With r²SCAN-D4//ωB97X-D3(BJ), we obtain for the dissociative attachment process e + AlCl(PH3) → Cl + Al(PH3)⁻ in the gas phase (remark: not checked against measurements) a 0 K thermochemical threshold energy of 4.14 eV.
With ωB97M-V//ωB97X-D3(BJ), we obtain for the dissociative attachment process e + SbCl2Br → Cl + SbClBr⁻ in the gas phase (remark: not checked against measurements; a ground state's spin is unsure) a 0 K thermochemical threshold energy of 1.42 eV.
Calculations on the gas-phase dissociative electron attachment e⁻ + SiF2(NHtBu) → SiF2⁻ + NHtBu with r²SCAN-D4//ωB97X-D3(BJ) (remark: not checked against measurements) yield a 0 K thermochemical threshold energy of 1.99 eV.
With B2GP-PLYP-D3(BJ)//ωB97X-D3(BJ), we obtain for the gas-phase ion-pair formation e⁻ + SbH2Et → SbHEt⁺ + H⁻ + e⁻ (remark: not checked against measurements) a 0 K thermochemical threshold energy of 9.94 eV.
With ωB97M-V//ωB97X-D3(BJ), we obtain for dissociative electron ionisation of an isolated SiClBr2I molecule giving neutral SiClBrI, Br⁺ and 2 outgoing electrons (remark: not checked against measurements) a 0 K thermochemical threshold energy of 15.45 eV.
Calculations on gas-phase negative ion formation via e⁻ + CoF3 → CoF2 + F⁻ with B2GP-PLYP-D3(BJ)//ωB97X-D3(BJ) (remark: not checked against measurements) yield a 0 K thermochemical threshold energy of -0.58 eV.
With ωB97M-V//ωB97X-D3(BJ), we obtain for the gas-phase dissociative ionization e⁻ + YCl2 → YCl + Cl⁺ + 2 e⁻ (remark: not checked against measurements) a 0 K thermochemical threshold energy of 17.85 eV.
With ωB97M-V//ωB97X-D3(BJ), we obtain for the gas-phase ion-pair formation e⁻ + SiCl2(thf) → SiCl2⁻ + THF⁺ + e⁻ (thf: tetrahydrofuran) (remark: not checked against measurements) a 0 K thermochemical threshold energy of 8.96 eV.
Calculations on the gas-phase ion-pair formation e⁻ + WO(OMe) → WO⁻ + OCH3⁺ (rearranged) + e⁻ with r²SCAN-D4//ωB97X-D3(BJ) (remark: not checked against measurements) yield a 0 K thermochemical threshold energy of 10.99 eV.
Calculations on the gas-phase ion-pair formation e⁻ + CF3CHFCF3 → i-C3F7⁺ + H⁻ + e⁻ (parent molecule: 1,1,1,2,3,3,3-heptafluoropropane) with B2GP-PLYP-D3(BJ)//ωB97X-D3(BJ) (remark: not checked against measurements) yield a 0 K thermochemical threshold energy of 13.81 eV.
Calculations on the gas-phase dissociative electron attachment e⁻ + Hf(NEtMe)3 → Hf(NEtMe)2 + NEtMe⁻ with PBE0-D3(BJ)//ωB97X-D3(BJ) (remark: not checked against measurements) yield a 0 K thermochemical threshold energy of 3.39 eV.
Calculations on dissociative electron ionisation of an isolated SiF2Br molecule giving neutral SiF2, Br⁺ and 2 outgoing electrons with CCSD(T)//ωB97X-D3(BJ) (remark: not checked against measurements) yield a 0 K thermochemical threshold energy of 13.52 eV.
With r²SCAN-D4//ωB97X-D3(BJ), we obtain for the gas-phase dissociative electron attachment e⁻ + ZnEt2(PMe3) → ZnEt(PMe3) + C2H5⁻ (remark: not checked against measurements) a 0 K thermochemical threshold energy of 2.99 eV.
Calculations on the gas-phase dissociative ionization e⁻ + GeMe2I → GeMeI⁺ + CH3 + 2 e⁻ with ωB97M-V//ωB97X-D3(BJ) (remark: not checked against measurements) yield a 0 K thermochemical threshold energy of 10.17 eV.
Calculations on the gas-phase ion-pair formation e⁻ + InMe2(OSiMe3) → InMe2⁺ + OSiMe3⁻ + e⁻ with r²SCAN-D4//ωB97X-D3(BJ) (remark: not checked against measurements) yield a 0 K thermochemical threshold energy of 7.11 eV.
With PBE0-D3(BJ)//ωB97X-D3(BJ), we obtain for the polar dissociation of an isolated RuBr2(CO)2 molecule to RuBr2(CO)⁻ and CO⁺ by electron impact (remark: not checked against measurements) a 0 K thermochemical threshold energy of 12.63 eV.
Calculations on the gas-phase dissociative ionization e⁻ + Sn(vinyl)3 → Sn(vinyl)2⁺ + C2H3 + 2 e⁻ with ωB97M-V//ωB97X-D3(BJ) (remark: not checked against measurements) yield a 0 K thermochemical threshold energy of 9.58 eV.
Calculations on dissociative electron ionisation of an isolated GaFCl molecule giving neutral GaF, Cl⁺ and 2 outgoing electrons with PBE0-D3(BJ)//ωB97X-D3(BJ) (remark: not checked against measurements) yield a 0 K thermochemical threshold energy of 14.92 eV.
With B2GP-PLYP-D3(BJ)//ωB97X-D3(BJ), we obtain for the gas-phase dissociative ionization e⁻ + Si(OH)2(OEt)2 → Si(OH)2(OEt)⁺ + OEt + 2 e⁻ (remark: not checked against measurements; a structure keeps a stray imaginary mode) a 0 K thermochemical threshold energy of 11.59 eV.
With ωB97M-V//ωB97X-D3(BJ), we obtain for the gas-phase dissociative electron attachment e⁻ + Mo(MeCp)(CO)(NO) → Mo(CO)(NO) + MeCp⁻ (remark: not checked against measurements; the double hybrid and the other functionals disagree; a ground state's spin is unsure) a 0 K thermochemical threshold energy of 2.96 eV.
With ωB97M-V//ωB97X-D3(BJ), we obtain for the gas-phase dissociative electron attachment e⁻ + PH(NHMe)2 → PH(NHMe) + NHMe⁻ (remark: not checked against measurements) a 0 K thermochemical threshold energy of 2.77 eV.
Calculations on ion-pair production in the gas phase (e + InF2Br → InF2⁺ + Br⁻ + e) with CCSD(T)//ωB97X-D3(BJ) (remark: not checked against measurements) yield a 0 K thermochemical threshold energy of 8.89 eV.
Calculations on the gas-phase ion-pair formation e⁻ + NbOF → NbO⁺ + F⁻ + e⁻ with r²SCAN-D4//ωB97X-D3(BJ) (remark: not checked against measurements) yield a 0 K thermochemical threshold energy of 10.03 eV.
Calculations on the EI fragmentation Ga(OH)3 + e⁻ → [OH]⁺ + Ga(OH)2 + 2e⁻ (gas phase) with ωB97M-V//ωB97X-D3(BJ) (remark: not checked against measurements) yield a 0 K thermochemical threshold energy of 17.27 eV.